Simulation summary

r²SCAN gives N diffusion along the Σ17 (530)[001] symmetric tilt grain boundary in bcc Mo (remark: this method missed its lab check) an interstitial N E<sub>m</sub> ∥ [001] of 1.31 eV and an interstitial N E<sub>m</sub> ∥ [3-50] of 1.31 eV.

GGA-PBEsol gives diffusion of N along the Σ11 (113)[1-10] symmetric tilt GB in fcc Cu (remark: the same calculation in r2SCAN missed its lab check) an interstitial N E<sub>m</sub> ∥ [1-10] of 1.01 eV and an interstitial N E<sub>m</sub> ∥ [33-2] of 1.26 eV.